Calculated properties

With DFT (r2SCAN), we obtain for Sc$_4$SeS$_3$ (No. 65) a luminous transmittance of a 10 nm thick film of 66 %, a hyperbolic bandwidth of 0.00 eV and a mean imaginary part of the interband dielectric function from 800 to 2500 nm of 27.